Mg5Y3 (Cmmm), Ca substituting for Mg (site 3 of 3), 1 in 20 | PBEsol | DOS within ~0.4 eV of EF 0.865 states/eV per atom
orthorhombic Mg₂Ag₂BiSb (No. 74) | LDA | DOS within ~0.4 eV of EF 0.221 states/eV per atom
tetragonal Ir₄CoAl₅ (No. 123), (110) surface plane, 8.4 Å film | LDA | DOS within ~0.2 eV of EF 0.507 states/eV per atom
orthorhombic Sc₆CoAg₂ (No. 38), Y at the Sc position (Y_Sc) (site 2 of 4), 1 in 18 | PBEsol (remark: doubtful: it relaxed to a cell whose proportions differ from the given one's by over 8%) | DOS within ~0.4 eV of EF 1.392 states/eV per atom
orthorhombic MnAl₂ (No. 70), (010) surface plane, 7.9 Å film | PBEsol | average nearest-neighbor distance 2.513 Å | slab thickness between the outermost nuclei 7.097 Å | shortest interatomic distance d_min 2.481 Å
trigonal SnSi₄C₃Ge₂ (No. 156) | r²SCAN | DOS within ~0.4 eV of EF 0.137 states/eV per atom
Ti4RuAg (P4/mmm), (110) surface, 4.2 Å film | PBEsol | surface energy 2.1 J m-2
trigonal ZrNb₂MoS₈ (No. 156), neutral Mo-on-Nb antisite defect (Mo_Nb) (site 2 of 2), 36-atom cell | HISS | highest spin magnetic moment among all atomic sites 0.652 Bohr magnetons
trigonal CsCaSbBr₆ (No. 149) | HSE06 | average electron effective mass 1.15 mₑ
triclinic ordered NiBr₁.₂₅Cl₀.₇₅ (No. 1) | r2SCAN+rVV10 | average volume per atom 22 Å3/atom
BaAg2F12 (P-4m2) | rev-vdW-DF2 | computed bandgap energy 0.9 eV
monoclinic Fe₂Ir (No. 12), (100) surface plane, 4.2 Å film | MACE-MPA-0 (machine-learned potential) | surface energy 2.5 J m-2